At the r2SCAN+rVV10, for one domain at 0 K level, half-Heusler LiZnP shows an abs(d_33) of 0.0 pC/N. At the isotropic Eliashberg theory in PBEsol level, LuPtAu in I4mm shows an isotropic Migdal–Eliashberg critical temperature of 0.0 K.